DFT results

FeCoAl intermetallic (P3m1, trigonal), neutral Fe monovacancy (14-fold site), cell size N$_{atoms}$ = 36 by PBEsol+DMFT -> long-time d-shell moment in the paramagnet (maximum over sites) 2.407 μB, largest unscreened (instantaneous) d-shell local moment 2.667 μB
Ti$_{5}$Co$_{3}$Al$_{2}$ intermetallic (P4/mmm, tetragonal) by PBEsol+DMFT -> long-time d-shell moment in the paramagnet (maximum over sites) 0.362 μB, largest unscreened (instantaneous) d-shell local moment 1.661 μB, quasiparticle mass enhancement factor m*/m$_{b}$ 1.450
Ti$_{2}$CrCoPt$_{2}$Al$_{2}$ (P$\bar{4}$m2, tetragonal) by PBEsol+DMFT -> long-time d-shell moment in the paramagnet (maximum over sites) 0.797 μB, largest unscreened (instantaneous) d-shell local moment 1.906 μB
CoNi$_{3}$ intermetallic (R$\bar{3}$m, rhombohedral), (11$\bar{2}$0) slab, 4.9 Å thick film by PBEsol+DMFT -> long-time d-shell moment in the paramagnet (maximum over sites) 1.582 μB, largest unscreened (instantaneous) d-shell local moment 1.862 μB, quasiparticle mass enhancement factor m*/m$_{b}$ 3.782
ScNbCo$_{2}$ intermetallic (P4/mmm, tetragonal), (110) slab, 6.4 Å thick film by PBEsol+DMFT -> long-time d-shell moment in the paramagnet (maximum over sites) 0.359 μB, largest unscreened (instantaneous) d-shell local moment 1.786 μB, quasiparticle mass enhancement factor m*/m$_{b}$ 1.404
NbCoAl intermetallic (I4mm, tetragonal) by PBEsol+DMFT -> long-time d-shell moment in the paramagnet (maximum over sites) 0.340 μB, largest unscreened (instantaneous) d-shell local moment 1.743 μB
V$_{3}$Mo$_{5}$N$_{8}$ (vanadium molybdenum nitride) (P$\bar{6}$m2, hexagonal), substitutional In on the Mo site (site 1 of 3), doped with 20% indium by PBEsol+DMFT -> long-time d-shell moment in the paramagnet (maximum over sites) 0.544 μB, largest unscreened (instantaneous) d-shell local moment 1.781 μB
MgMnSn intermetallic (P4/nmm, tetragonal), substitutional Ca on the Mg site, 1 in every 8 substituted by PBEsol+DMFT -> long-time d-shell moment in the paramagnet (maximum over sites) 3.518 μB, largest unscreened (instantaneous) d-shell local moment 3.656 μB
VTaGe (P-62m) by PBEsol+DMFT -> long-time d-shell moment in the paramagnet (maximum over sites) 0.659 μB, largest unscreened (instantaneous) d-shell local moment 1.958 μB, quasiparticle mass enhancement factor m*/m$_{b}$ 1.506
MnFe$_{4}$ intermetallic (R$\bar{3}$m, rhombohedral) by PBEsol+DMFT -> long-time d-shell moment in the paramagnet (maximum over sites) 1.883 μB, largest unscreened (instantaneous) d-shell local moment 2.653 μB
TiRu$_{2}$NiAl$_{2}$ intermetallic (P4mm, tetragonal) by PBEsol+DMFT -> long-time d-shell moment in the paramagnet (maximum over sites) 0.056 μB, largest unscreened (instantaneous) d-shell local moment 1.558 μB, quasiparticle mass enhancement factor m*/m$_{b}$ 1.139
CaPdF5 (C2/c) by PBEsol+DMFT -> long-time d-shell moment in the paramagnet (maximum over sites) 0.880 μB, largest unscreened (instantaneous) d-shell local moment 1.153 μB
VWS₃Se (Imm2), As incorporated on the S sublattice (As_S) (site 2 of 3), 1 out of 12 by PBEsol+DMFT -> long-time d-shell moment in the paramagnet (maximum over sites) 0.585 μB, largest unscreened (instantaneous) d-shell local moment 1.885 μB
stibnite Sb$_{2}$S$_{3}$ (Pnma, orthorhombic), substitutional Cr on the Sb site (3-fold site), 1 in every 16 substituted by PBEsol+DMFT -> long-time d-shell moment in the paramagnet (maximum over sites) 3.132 μB, largest unscreened (instantaneous) d-shell local moment 3.323 μB
La$_{2}$FeAlC (lanthanum iron aluminum carbide) (P4/mmm, tetragonal) by PBEsol+DMFT -> long-time d-shell moment in the paramagnet (maximum over sites) 0.980 μB, largest unscreened (instantaneous) d-shell local moment 2.040 μB, quasiparticle mass enhancement factor m*/m$_{b}$ 1.994
IrRh$_{2}$Al$_{4}$ intermetallic (Cmmm, orthorhombic) by PBEsol+DMFT -> long-time d-shell moment in the paramagnet (maximum over sites) 0.024 μB, largest unscreened (instantaneous) d-shell local moment 1.114 μB, quasiparticle mass enhancement factor m*/m$_{b}$ 1.035